First-principles data

transition-state theory on RPBE with r2SCAN+rVV10's prefactor predicts that a single silver adatom at the B-type step edge, with its triangular microfacet, on aluminum (111) (remark: the same calculation in r2SCAN+rVV10 missed its lab check on barriers) has a hop frequency per pathway along the bottom of the step at 25 °C of 1.3e+06 s⁻¹, a hop frequency per pathway along the bottom of the step at 100 °C of 2.3e+07 s⁻¹, a hop frequency per pathway along the bottom of the step at 250 °C of 6.1e+08 s⁻¹ and a hop frequency per pathway along the bottom of the step at 400 °C of 3.8e+09 s⁻¹.